Relaxed structures from a DFT study of these cases:
- a 2-atom Mn cluster on monolayer MoTe2
- a single Mn adatom on monolayer MoTe2
- a 3-atom Mn cluster on monolayer MoTe2
- a 4-atom Mn cluster on monolayer MoTe2
- a 5-atom Mn cluster on monolayer MoTe2
- a 6-atom Mn cluster on monolayer MoTe2

They can include metastable forms and reference structures, such as a clean host or a free molecule. Learned potentials proposed many of the starting structures, and made any amorphous part.

A slab (Mn6Mo16Te32, net moment 2 μB), relaxed in r2SCAN+rVV10:
54
Lattice="14.1584 0 0 7.0792 12.2615 0 0 0 22.1" pbc="T T F"
Te 6.974 10.278 1.828
Te 10.625 4.01 1.928
Te 14.226 10.254 1.923
Te 1.743 1.02 1.99
Te 5.329 1.036 1.989
Te 8.843 1.037 2.039
Te 12.387 1.031 2.011
Te 3.54 4.079 2.036
Te 7.081 4.083 2.009
Te 14.148 4.086 2.026
Te 5.304 7.156 2.006
Te 12.383 7.165 2.038
Te 15.931 7.151 2.008
Te 10.637 10.189 2.026
Te 17.694 10.206 2.034
Te 8.876 7.155 2.063
Mo 8.595 9.378 3.71
Mo 10.632 0.01 3.804
Mo 3.548 0.054 3.754
Mo 15.915 3.047 3.812
Mo 5.321 3.062 3.819
Mo 8.88 3.114 3.818
Mo 12.355 3.064 3.815
Mo 10.688 5.913 3.785
Mo 7.017 6.089 3.804
Mo 14.186 6.133 3.808
Mo 17.692 6.133 3.815
Mo 5.391 9.23 3.781
Mo 15.893 9.194 3.807
Mo 12.587 9.266 3.777
Mo 7.054 12.193 3.784
Mo 14.148 12.23 3.804
Te 8.912 7.234 5.346
Te 10.595 10.183 5.421
Te 1.766 0.976 5.591
Te 5.288 0.992 5.609
Te 8.848 1.022 5.576
Te 12.404 1.009 5.593
Te 3.526 4.081 5.603
Te 7.091 4.062 5.643
Te 14.158 4.083 5.601
Te 15.927 7.147 5.618
Te 5.28 7.187 5.617
Te 12.386 7.176 5.563
Te 17.714 10.208 5.561
Te 10.624 4.03 5.716
Te 14.204 10.245 5.694
Te 7.042 10.251 5.717
Mn 7.228 6.244 7.345
Mn 9.912 6.104 7.731
Mn 12.266 11.063 7.654
Mn 11.202 8.579 7.947
Mn 8.522 8.524 7.962
Mn 9.64 11.018 7.983

A slab (Mn6Mo16Te32, net moment 4 μB), relaxed in r2SCAN+rVV10:
54
Lattice="14.1584 0 0 7.0792 12.2615 0 0 0 22.1" pbc="T T F"
Te 8.783 1.099 1.903
Te 5.3 7.092 1.943
Te 15.927 7.079 1.943
Te 1.793 1.022 1.991
Te 5.29 1.027 1.984
Te 12.424 1.043 1.973
Te 3.532 4.083 2.02
Te 7.069 4.101 1.996
Te 10.614 4.101 1.998
Te 14.148 4.083 2.007
Te 8.842 7.144 2.011
Te 12.402 7.148 2.007
Te 7.084 10.222 2.012
Te 10.633 10.203 2.006
Te 14.209 10.232 2.068
Te 17.692 10.239 2.092
Mo 10.531 0.284 3.745
Mo 0.043 0.034 3.8
Mo 7.088 0.123 3.79
Mo 15.915 3.048 3.802
Mo 5.313 3.054 3.795
Mo 8.833 3.081 3.785
Mo 12.375 3.072 3.794
Mo 7.053 6.126 3.8
Mo 10.626 6.132 3.802
Mo 14.168 6.125 3.804
Mo 17.693 6.151 3.803
Mo 5.412 9.018 3.781
Mo 15.882 8.969 3.814
Mo 8.86 9.181 3.799
Mo 12.384 9.17 3.803
Mo 10.626 12.256 3.803
Te 17.731 10.318 5.239
Te 1.797 1.026 5.61
Te 5.291 1.035 5.607
Te 12.42 1.044 5.615
Te 3.54 4.066 5.574
Te 7.078 4.091 5.588
Te 10.61 4.1 5.59
Te 14.136 4.07 5.589
Te 8.849 7.141 5.592
Te 12.39 7.142 5.606
Te 7.111 10.243 5.588
Te 10.626 10.202 5.595
Te 14.156 10.28 5.571
Te 8.792 1.099 5.668
Te 15.934 7.009 5.723
Te 5.299 7.062 5.691
Mn 16.199 9.338 7.122
Mn 19.238 9.419 7.306
Mn 17.852 11.844 7.5
Mn 15.335 11.548 8.065
Mn 17.735 7.479 8.16
Mn 17.482 9.844 9.243

A slab (Mn6Mo16Te32, net moment 2 μB), relaxed in r2SCAN+rVV10:
54
Lattice="14.1584 0 0 7.0792 12.2615 0 0 0 22.1" pbc="T T F"
Te 12.232 7.012 0.318
Te 14.202 10.423 0.314
Te 10.382 10.355 0.354
Mn 13.969 8.284 1.727
Te 12.326 1.059 1.907
Te 5.369 1.301 1.858
Te 8.637 6.962 1.859
Te 16.204 6.994 1.926
Te 1.763 1.15 2.055
Te 8.812 1.058 2.121
Te 10.571 4.103 2.122
Te 6.964 10.159 2.054
Te 3.59 4.105 2.239
Te 7.034 4.113 2.196
Te 14.162 4.18 2.165
Te 5.318 7.101 2.239
Mn 10.818 8.479 2.182
Te 17.618 10.169 2.164
Mn 12.225 10.915 2.183
Mn 12.347 6.146 2.724
Mn 15.008 10.757 2.72
Mn 9.387 10.927 2.659
Mo 13.974 0.106 3.801
Mo 12.981 8.854 3.826
Mo 10.705 0.089 3.878
Mo 6.852 0.319 3.936
Mo 3.829 0.461 3.866
Mo 12.357 2.946 3.879
Mo 10.228 6.17 3.936
Mo 8.592 8.717 3.867
Mo 5.344 3.069 4.032
Mo 8.788 3.101 3.971
Mo 15.944 3.102 3.974
Mo 7.092 6.098 4.033
Mo 14.562 6.295 3.971
Mo 15.986 8.765 3.971
Mo 19.443 9.165 3.974
Mo 3.552 6.124 4.058
Te 10.738 10.149 4.814
Te 1.752 0.949 5.61
Te 12.372 6.991 5.575
Te 7.131 10.269 5.612
Te 14.289 10.314 5.576
Te 8.855 1.032 5.703
Te 10.614 4.078 5.703
Te 14.126 4.101 5.682
Te 17.668 10.241 5.681
Te 12.384 1.024 5.773
Te 3.526 4.052 5.818
Te 7.091 4.08 5.842
Te 5.333 7.183 5.819
Te 5.288 1.104 5.995
Te 8.766 7.13 5.995
Te 16.044 7.086 6.055

A slab (Mn6Mo16Te32, net moment 2 μB), relaxed in PBEsol:
54
Lattice="13.9651 0 0 6.9826 12.0942 0 0 0 21.7983" pbc="T T F"
Te 6.857 10.148 1.725
Te 1.7 1.022 1.882
Te 5.258 1.015 1.883
Te 6.981 4.026 1.924
Te 10.471 4.013 1.907
Te 13.962 4.04 1.938
Te 12.244 7.007 1.935
Te 5.228 7.073 1.939
Te 14.021 10.091 1.865
Te 8.713 1.005 1.985
Te 12.216 1.042 1.993
Te 3.485 4.034 1.993
Te 15.711 7.05 1.994
Te 8.751 7.072 1.998
Te 10.505 10.049 1.951
Te 17.464 10.043 2.015
Mo 8.455 9.287 3.626
Mo 3.481 0.101 3.661
Mo 5.262 2.986 3.741
Mo 6.899 6.003 3.735
Mo 12.418 9.022 3.707
Mo 7.01 12.002 3.716
Mo 13.908 12.043 3.749
Mo 15.661 2.996 3.752
Mo 8.733 3.068 3.755
Mo 12.217 3.107 3.771
Mo 10.575 5.933 3.761
Mo 13.962 6.001 3.78
Mo 3.518 6.064 3.785
Mo 5.38 9.086 3.756
Mo 15.65 9.079 3.784
Mo 17.453 12.093 3.767
Te 8.739 7.211 5.257
Te 10.48 10.059 5.268
Te 8.699 0.992 5.529
Te 12.259 1.012 5.512
Te 3.483 4.002 5.534
Te 17.488 10.052 5.53
Te 1.749 0.958 5.56
Te 5.188 0.958 5.57
Te 6.975 3.979 5.576
Te 13.981 4.016 5.611
Te 15.716 7.039 5.581
Te 5.262 7.072 5.639
Te 12.256 7.071 5.631
Te 10.451 3.975 5.668
Te 7.016 10.131 5.733
Te 13.941 10.1 5.661
Mn 10.198 6.165 7.098
Mn 7.421 6.081 7.22
Mn 9.175 10.381 7.625
Mn 11.683 10.778 7.551
Mn 8.798 8.034 7.82
Mn 11.111 8.409 7.906

A slab (Mn6Mo16Te32, net moment 2 μB), relaxed in rev-vdW-DF2:
54
Lattice="14.1524 0 0 7.0762 12.2564 0 0 0 22.0907" pbc="T T F"
Te 7.02 10.237 1.884
Te 1.763 1.025 1.952
Te 5.331 1.038 1.959
Te 8.832 1.017 1.995
Te 12.379 1.022 1.987
Te 3.535 4.084 1.97
Te 7.065 4.096 1.982
Te 10.611 4.066 1.966
Te 14.155 4.086 1.954
Te 8.819 7.127 1.977
Te 5.311 7.151 2.018
Te 12.411 7.162 1.979
Te 15.935 7.154 1.999
Te 10.652 10.191 2.024
Te 14.161 10.219 2.021
Te 17.685 10.206 2.007
Mo 10.642 6.119 3.749
Mo 8.711 9.233 3.708
Mo 7.052 0.023 3.82
Mo 10.61 0.005 3.801
Mo 3.557 0.067 3.758
Mo 5.289 3.071 3.789
Mo 8.828 3.072 3.787
Mo 12.407 3.074 3.783
Mo 15.911 3.064 3.776
Mo 3.535 6.093 3.802
Mo 7.062 6.097 3.826
Mo 14.168 6.096 3.788
Mo 5.352 9.234 3.8
Mo 12.46 9.153 3.837
Mo 15.927 9.184 3.828
Mo 7.086 12.216 3.769
Te 10.536 10.247 5.497
Te 1.764 1.026 5.582
Te 5.281 1.04 5.623
Te 8.853 1.04 5.609
Te 12.408 1.016 5.585
Te 3.525 4.066 5.617
Te 10.604 4.084 5.585
Te 14.17 4.064 5.614
Te 12.378 7.03 5.65
Te 15.923 7.122 5.618
Te 5.28 7.164 5.637
Te 8.891 7.225 5.551
Te 7.085 10.219 5.643
Te 17.714 10.224 5.613
Te 7.069 4.049 5.662
Te 14.209 10.258 5.665
Mn 12.279 9.13 7.155
Mn 7.101 6.148 7.385
Mn 9.451 5.285 7.887
Mn 8.943 7.694 8.105
Mn 10.142 9.757 8.249
Mn 11.209 7.238 8.419

A slab (Mn6Mo16Te32, net moment 3.7 μB), relaxed in PBEsol:
54
Lattice="13.9651 0 0 6.9826 12.0942 0 0 0 21.7983" pbc="T T F"
Te 8.694 1.036 1.875
Te 12.259 1.034 1.861
Te 6.996 4.042 1.925
Te 5.244 7.015 1.882
Te 15.703 7.02 1.882
Te 7.019 10.095 1.872
Te 13.935 10.088 1.894
Te 1.74 1.003 1.978
Te 5.247 1.003 1.966
Te 3.493 4.04 1.962
Te 10.479 4.03 1.963
Te 13.95 4.05 1.957
Te 8.727 7.064 1.96
Te 12.224 7.059 1.953
Te 10.48 10.055 1.964
Te 17.441 10.068 1.997
Mo 10.487 0.239 3.683
Mo 5.273 3.045 3.748
Mo 8.707 3.007 3.739
Mo 6.965 6.041 3.742
Mo 17.455 6.103 3.738
Mo 15.502 8.938 3.718
Mo 5.436 8.963 3.693
Mo 14.021 12.073 3.743
Mo 20.881 12.061 3.74
Mo 12.226 2.978 3.752
Mo 15.691 3.045 3.755
Mo 10.481 6.058 3.758
Mo 13.982 6.078 3.756
Mo 8.69 9.089 3.759
Mo 12.253 9.066 3.761
Mo 10.483 12.068 3.759
Te 17.452 10.088 5.038
Te 1.734 1.003 5.525
Te 5.254 1.01 5.533
Te 3.499 4.044 5.531
Te 10.47 4.028 5.542
Te 8.697 1.022 5.636
Te 12.258 1.013 5.638
Te 7.001 4.041 5.564
Te 13.942 4.044 5.553
Te 5.228 7.01 5.639
Te 8.723 7.054 5.553
Te 12.215 7.05 5.58
Te 7.001 10.112 5.643
Te 10.473 10.052 5.557
Te 15.733 6.975 5.688
Te 13.92 10.129 5.678
Mn 16.098 9.278 6.944
Mn 18.8 9.307 7.004
Mn 17.486 11.598 7.057
Mn 17.438 7.629 7.895
Mn 15.339 11.233 7.937
Mn 17.536 10.059 8.806

A slab (Mn6Mo16Te32, net moment 3.3 μB), relaxed in rev-vdW-DF2:
54
Lattice="14.1524 0 0 7.0762 12.2564 0 0 0 22.0907" pbc="T T F"
Te 12.424 1.049 1.917
Te 8.806 1.05 1.919
Te 5.311 7.099 1.919
Te 7.123 10.239 1.915
Te 1.763 1.018 2.03
Te 5.307 1.013 2.008
Te 3.531 4.088 2.009
Te 7.078 4.087 1.958
Te 10.624 4.085 2.002
Te 14.142 4.102 2.007
Te 15.909 7.126 1.958
Te 8.848 7.161 2.001
Te 12.386 7.154 1.995
Te 10.624 10.197 2.006
Te 14.127 10.215 1.957
Te 17.681 10.205 2.028
Mo 10.621 0.204 3.722
Mo 5.494 9.095 3.72
Mo 12.391 3.027 3.807
Mo 5.334 3.079 3.798
Mo 8.823 3.059 3.778
Mo 15.902 3.083 3.817
Mo 7.059 6.112 3.778
Mo 10.626 6.137 3.806
Mo 14.149 6.152 3.813
Mo 17.695 6.173 3.795
Mo 15.765 9.102 3.781
Mo 8.817 9.219 3.806
Mo 12.402 9.18 3.812
Mo 10.621 12.23 3.817
Mo 14.195 12.238 3.794
Mo 21.166 12.221 3.802
Te 17.73 10.232 5.178
Te 1.753 1.012 5.596
Te 5.32 1.024 5.599
Te 8.827 1.039 5.647
Te 3.547 4.095 5.599
Te 7.09 4.094 5.614
Te 10.606 4.081 5.597
Te 14.131 4.096 5.622
Te 5.312 7.125 5.645
Te 8.836 7.146 5.598
Te 12.374 7.146 5.642
Te 10.613 10.19 5.623
Te 12.39 1.016 5.68
Te 15.941 7.097 5.725
Te 7.076 10.223 5.68
Te 14.118 10.257 5.723
Mn 16.326 9.427 7.06
Mn 19.015 9.393 7.281
Mn 17.641 11.775 7.27
Mn 17.463 7.737 8.214
Mn 15.428 11.27 8.196
Mn 17.642 10.198 9.062
